Compound  Symmetry  System  Method  Remark  Magnetization M [μB/atom]
SrMnSi2O6  C2/c  -  r²SCAN  -  0.00
rhombohedral VCrO3  R32, rhombohedral  +2% biaxial strain parallel to (0001), zero out-of-plane strain  PBE+U  -  0.00
tetragonal ReMnCa3Se7  I4mm, tetragonal  -  GGA-PBE  -  0.36
tetragonal Zn2FePd  P4/mmm, tetragonal  lattice fixed to that of PdPtZn2  GGA-PBE  -  0.61
monoclinic MnCl2  C2/m, monoclinic  -3% biaxial strain parallel to (001), zero out-of-plane strain  HSE  -  0.00
tetragonal PdCo2Fe3  P4/mmm, tetragonal  -  GGA-PBEsol  -  2.04
rhombohedral Ni3MgO4  R-3m, rhombohedral  ε_biax = +1.2% in the (11-20) plane  GGA-PBEsol  -  0.00
KVSe2  R3m  -  r²SCAN  -  0.50
VSn2  P6422  +2.4% uniaxial strain along [0001]  GGA-PBE  -  0.25
Mn2SeTe  R3m  spins ferromagnetic  LAK  -  2.50
Ce2BiO2  I4/mmm  +1.5% biaxial strain in the (100) plane  GGA-PBEsol  -  0.23
orthorhombic CoSrSiO4  Pnma, orthorhombic  -  r²SCAN  -  0.00
tetragonal Ni2PrB2C  I4/mmm, tetragonal  ε_biax = +2.4% in the (110) plane  GGA-PBE  doubtful: the cells may be in different spin or electronic states, so their differences needn't come from the stated change  0.34
FeAuSi2  Pmn21  -  r²SCAN  -  0.25
tetragonal RuHfSr2O6  I4/m, tetragonal  uniaxial strain ∥ [110]: +1.2%  GGA-PBE  -  0.20
FePO4  Cmcm  +1% biaxial strain in the (001) plane  GGA-PBEsol  -  0.80
hexagonal Ir3VB4  P63/m, hexagonal  -  GGA-PBE  -  0.21
NaTiNBr  R3m  +1% biaxial strain in the (11-20) plane  GGA-PBEsol  -  0.23
trigonal Re4S5SeTe2  P3m1, trigonal  at p = 2 GPa  DFT-LDA  -  0.00
HfVSn2S8  C2/m  -  GGA-PBEsol  -  0.08
KCoF3  P4/mmm  at 4.5 GPa  r²SCAN  -  0.00
RbFeInF6  Imma  -  PBE+U  -  0.00
RbVF5  Pmc21  -  r²SCAN  -  0.00
cubic SnMnAg2  Fm-3m, cubic  lattice fixed to that of Ni2MnSn  GGA-PBE  -  0.91